When orthorhombic Ba<sub>2</sub>Pb<sub>2</sub>Pa<sub>2</sub>O<sub>11</sub> (Cmmm, No. 65) (metal: Li, role: cathode) is calculated with DFT (r2SCAN), the V<sub>avg</sub> (vs. Li, lower cutoff 1.5 V) is 2.25 V, the specific capacity for lithium down to 1.5 V is 162 mAh/g and the relative volume change upon reaction with lithium down to 1.5 V is 22 %.